DFT results

r2SCAN+rVV10 gives one Cd atom on free-standing graphene with a divacancy rebuilt as three pentagons and three heptagons (at the transition state for passing through) an atom-to-midplane distance of the sheet of 0.21 angstrom, a Cd Bader charge of 0.88 e, a Hirshfeld spin moment of Cd of 0.00 μB, a total magnetisation of 0.0 μB, a minimum Cd–C separation of 1.98 angstrom and a deformation energy of the sheet of 9.16 eV.